DFT results

| Crystal | Space group | System | Method | Remark | Electron affinity [eV] | experiment |
|---|---|---|---|---|---|---|
| orthorhombic ScSbTe | No. 62 | (0 0 1) surface plane, film thickness 14.5 Å | DFT-HSE06 | - | 4.25 | - |
| monoclinic ZrO2 | - | (1 1 0) surface plane, film thickness 10.9 Å | optPBE-vdW | - | 2.42 | ZrO2 (phase not stated): electron affinity = 2.4 eV |
| Na3As-type Na3P | - | (10-10) surface plane, film thickness 4.3 Å | DFT-r2SCAN | - | 2.00 | - |
| Rb2MnHgCl6 | R-3 | (11-20) surface, 10.9 Å film | r2SCAN+rVV10 | not the ground state | 4.17 | - |